Simulation summary

formula  theory  result
oxygen on a monolayer of Ag on Au(111)  HSE06 (our DFT code)  O adsorption energy at 1/4 ML coverage 0.113 eV; Δφ(θ = 1/4 ML) 1.42 eV
O_ads on Ru/Os(0001) capped with one monolayer of Co (strain = -2%)  r²SCAN (our DFT code, four layers)  O adsorption energy at 1/4 ML coverage -3.19 eV; energy of adsorption of additional oxygen from 1/4 up to 1/2 monolayer coverage -2.71 eV; Δφ(θ = 1/4 ML) 0.51 eV; frequency of the oxygen vibration normal to the surface at 1/4 ML coverage 426 1/cm
Si hopping along O-Si⁴⁺-O in amorphous SiO2, model A (around 40: Si-O-Si 128° and 128°)  HSE  formation energy referenced to the atom in crystalline Si 5.06 eV; energy change ΔE of the diffusion jump -2.33 eV; migration barrier E_m 1.41 eV
a Σ19(116) grain boundary in Mo with O in hole 2  LDA (SIESTA, on a learned potential's structure, basis: double-ζ polarised, transmission mesh ang: 130)  specific resistance 0.8767 fΩ m²
O2 on Re(0001) subjected to -4.5% strain in the presence of 3/4 ML of O adatoms  the mean of r²SCAN and BEEF-vdW  O2 dissociation barrier height 0.54 eV; ΔE for dissociative adsorption of O2 -5.37 eV
P migration along Si³⁺–O–Si⁴⁺ in model C of the Si(110)/SiO2 interface (across site 1, Si–O–Si bond angle 123°)  PET-MAD (a learned potential)  formation energy referenced to the atom in crystalline Si 3.38 eV; energy change ΔE of the diffusion jump 0.121 eV
Li hopping along O-Si⁴⁺-O at a thick Si(001)/SiO2 interface, model D (around 21: Si-O-Si 135° and 130°) with charge +1  HSE  ΔE_f referenced to the atom in the Si crystal and the host at the same charge q -2.84 eV; energy change ΔE of the diffusion jump 0.0798 eV; migration barrier E_m 0.601 eV
P-doped a-Co0.50Si0.50/Si contact (sample 1, dopant on Si site 2 in plane 4, with 4 Si neighbors)  HSE06 + SOC  E_seg (bulk → site) -0.762 eV; electron SBH shift -0.660 eV
O/Nb(110) system after a total O2 exposure of 2 L at T = 600 K  kinetic Monte Carlo on PET-MAD (a learned potential)  surface coverage of O atoms 0.43 ML
Σ5(310) grain boundary in W with B at interstitial site 1 (2-fold supercell)  r²SCAN  segregation energy per defect -4.62 eV; grain-boundary energy γ_GB 0.0621 J/m^2; excess volume ΔV/A 0.402 Å; specific resistance 1.378 fΩ m²
fluorine jump across the O–Si(IV)–O unit at site 31 (Si–O–Si angles of 120° and 120°) in model E of amorphous SiO2 with total charge -1  PET-MAD (a learned potential)  ΔE_f referenced to the atom in the Si crystal and the host at the same charge q 1.29 eV; migration barrier E_m 1.59 eV
(11-23) grain boundary in Ru with a vacancy at the tight site in a 2-fold supercell  PET-MAD (a learned potential)  segregation energy per defect 0.125 eV; grain-boundary energy γ_GB 2.32 J/m^2; excess volume ΔV/A 0.489 Å